crystal	symmetry	theory	SOC-induced valence-band spin splitting [meV]	spin splitting of the conduction band [meV]
BiPdSbO6	P312, no. 149	r²SCAN + spin-orbit coupling	110	310